We ran a learned potential, which relaxed it where DFT didn't on hexagonal MnAuSn (P63mc, no. 186) and found that its V (MLIP-relaxed) is 20.38 Å3/atom, its MLFF formation energy at the MLFF-optimized geometry is -0.097 eV/atom and its energy above the convex hull after relaxation with a machine-learned potential alone is 121 meV per atom.
We ran DD-r2SCANH on Mg(SO3F)2·2H2O (P21/c) and found that its minimum direct energy gap less the fundamental gap with the dielectric-dependent hybrid DD-r²SCANH is 0.00 eV.
When tetragonal ZrMnFeIr5 (P4/mmm, no. 123) is calculated with DFT-r2SCAN, the net magnetization is 0.0 μB/atom.
When cubic K2NiCl6 (Fm-3m, no. 225) is calculated with DFT-HSE06, the theoretical energy gap is 1.5 eV.